First-principles data

crystal  case  functional  remark  formation energy of the added N (relative to N2 at 0 K, uncorrected) [eV]
short-circuited TiN(111)/wz-Al₀.₆₇Sc₀.₃₃N(0001)/TiN(111) heterostructure with each electrode terminated by its Ti plane  8 cation planes thick, ordered alloy with zigzag chains of the rarer cation, rock-salt TiN strained to fit the film, abrupt single-domain model, polarized from bottom to top, with one added N atom in the bottom electrode, one per 55 Å², neutral cell  PBEsol with a finer k-mesh on r2SCAN+rVV10 geometries  not checked against measurements; the electrode is strained by up to 5.6%; an electrode reconstructed; the added atom left the layer that it was put in  5.10